DFT results

compound & symmetry & case & theory & remark & result \\
\hline
the gas-phase ligand exchange Al(CH3)3 + AlH3 → AlH(CH3)2 + AlH2(CH3) & - & - & CCSD(T)//ωB97X-D3(BJ) & not checked against measurements & ΔH of reaction at 298 K 0.2 kJ mol⁻¹ \\
amorphous Al$_2$O$_3$ film surface with an areal OH density of 7.2/nm² & - & trimethylindium adsorbed, 1.11 nm² surface unit cell & r2SCAN+rVV10 & not checked against measurements; includes a surface proton's move; one patch of a glass that a learned potential made; the slab has a lower form & adsorption energy of the intact molecule, negative when bound -1.33 eV \\
a free-standing (010) film of 5 cation layers cut from brookite (Pbca) TiO2 & - & indexed on a 9.2 × 5.4 × 5.1 Å cell, bare & r2SCAN on r2SCAN+rVV10 geometries & not checked against measurements & specific surface energy (mean of both faces) 1.06 J/m2; vacuum-level difference ΔE$_{vac}$ between the two sides (absolute value) 0.00 eV \\
SF$_6$ on pristine TiN(111) with an outermost Ti layer & - & molecular adsorption, coverage 1.08 nm⁻² & r2SCAN+rVV10 & the slab's magnetism is unchecked; the slab's magnetism is probably much exaggerated; at best metastable, as a reacted form is lower in r2SCAN+rVV10 & surface distortion energy 0.00 eV; adsorbate deformation energy 0.02 eV; interaction energy between the deformed adsorbate and the deformed surface -0.24 eV; dispersion component of the adsorption energy from the nonlocal correlation functional -0.21 eV \\
Al(N(CH3)2)2F adsorbed on Al-terminated RuAl(100) & - & - & rev-vdW-DF2 & - & intramolecular Al–F bond length of the adsorbed species 1.83 angstrom \\
gaseous WOF4(OMe2) & - & name: (dimethyl ether)tetrafluorooxotungsten & ωB97M-V//ωB97X-D3(BJ) & not checked against measurements & vertical ionisation energy (VIE) 11.50 eV; adiabatic IE to a weakly bound cationic complex of fragments 10.41 eV; vertical electron affinity (VEA) 1.31 eV; electron affinity E(optimized neutral) − E(optimized anion) 1.91 eV; vertical detachment energy of the anion 2.60 eV \\
SiFCl + F channel of gas-phase SiF$_2$Cl dissociation & - & - & PBE0-D3(BJ)//ωB97X-D3(BJ) & not checked against measurements & D_0 4.59 eV \\
α-AlF3 & R-3c & interstitial C & r2SCAN with HSE06 band edges & a lower state may be missing; the guest may have taken a host atom's site; a further charge may be stable & highest stable charge state 4 e \\
CHCHCC adsorbed on Al/Rh-terminated RhAl(110) & - & - & r2SCAN+rVV10//rev-vdW-DF2 & the same calculation in rev-vdW-DF2 missed its lab check & formation energy relative to CH$_4$(g) and H$_2$(g) 6.41 eV \\
gaseous Rh(N(CH3)2)(PF3)2 & - & - & ωB97X-D3(BJ) & - & net dipole moment 2.09 D \\
aqueous conversion of [TeO2(OH)]⁻ (trigonal pyramidal, singlet) to [Te(OH)5]⁻ (square pyramidal, singlet) & - & atom balance closed with H2O(liq) & r2SCAN-D4/SMD//B3LYP-D4 with no outer waters & not checked against measurements & standard Gibbs energy change at 25 °C 31.8 kJ mol⁻¹ \\
bare CoSi2(111), ending in a Si-Co-Si trilayer & - & Si atom (bonded to 2 F, and to Co and Si of the surface) of intact adsorbed SiF2, coverage 0.91 per nm² & PBEsol ΔSCF on r2SCAN+rVV10 geometries & its lab check passed, but had no case like this & Si 2p3/2 core-level binding energy relative to E$_F$ (calibrated against one experimental peak) 101.14 eV; ΔBE(Si 2p3/2) vs. the substrate peak 1.56 eV \\
amorphous InGaZnO4 of low density (4.75 g/cm³) & - & O atom (neighbours Zn at 1.86 Å (which has 3 O), Zn at 1.90 Å (4 O), In at 2.16 Å (6 O); 2.95 Å from the defect) at an O vacancy holding one H (charge -1; as H on metal; the missing O was bonded to 1 In and 2 Ga; nearest metals Ga at 1.6 Å, Ga at 1.8 Å, In at 2.3 Å, Zn at 3.2 Å and Zn at 3.2 Å) & r2SCAN ΔSCF & not checked against measurements; a learned potential made the glass; metals trap two of the electrons, and in HSE06 such forms are almost never as stable as charge +1; without the cell's charged background, about 0.2 eV higher per unit of positive charge & O 1s core-level shift (CLS) from the mean O binding energy in the pristine film -0.58 eV \\
film of ZrO$_2$ on SiO$_2$-covered Si(001) & - & mean line of the regular Si atoms inside the Si in a stack & PBEsol ΔSCF on HSE06 geometries & one small model of the interface & E$_B$(Si 2p) relative to E$_{VBM}$(Si), calibrated to one measured peak 99.59 eV \\
free-standing (111) slab of monoclinic (P21/c) HfO$_2$ with 5 cation layers & - & NH$_3$ adsorbed on both faces, 1 per 49 Å² on each & one-shot HSE06 on r2SCAN+rVV10 orbitals and geometries & not checked against measurements; sensitive to the arrangement of H & Δ(E$_{vac}$ − E$_{VBM}$) relative to the bare film (bulk VBM, mean of the two faces) -1.23 eV \\
surface reaction MoO$_2$Cl$_2$_ads + Si_ads → MoO$_2$Cl_ads + SiCl_ads on Si-terminated Mo$_5$Si$_3$(110) & - & - & harmonic transition-state theory on optB88-vdW//rev-vdW-DF2 & the same calculation in rev-vdW-DF2 missed its lab check on barriers; a lower minimum lies just before the saddle & 200 °C forward rate constant per site at unit coverages, log10(k/s⁻¹) 9.9; 300 °C forward rate constant per site at unit coverages, log10(k/s⁻¹) 10.6; 400 °C forward rate constant per site at unit coverages, log10(k/s⁻¹) 11.1 \\